Calculated properties

Q: What does r²SCAN+SOC give for a neutral missing Cu atom (site 3 of 10) in triclinic AgCu₁₉ in P1̄ (40-atom cell, Ag-rich) (remark: doubtful: it includes the strain energy of another functional's geometry)?
A: The formation energy E_f is 1.20 eV.

Q: What does r²SCAN give for a neutral Ti vacancy (site 4 of 4) in Ti4TaRu3Al2 in P4mm (40-atom cell, from the pure elements)?
A: The formation energy E_f is 1.39 eV.

Task: estimate the MACE-MPA-0 (machine-learned potential) result for a neutral missing O atom (site 1 of 3) in monoclinic BaSrSiO₄ in P2₁/m (28-atom cell, from the pure elements).
Answer: formation energy E_f 5.74 eV

Task: estimate the r²SCAN+rVV10 result for a neutral Cu-on-Bi antisite defect (8-fold site) in tetragonal CuTi₂Bi₃ in P4̄m2 (24-atom cell, from the pure elements) (remark: doubtful: it includes the strain energy of another functional's geometry).
Answer: formation energy E_f 1.60 eV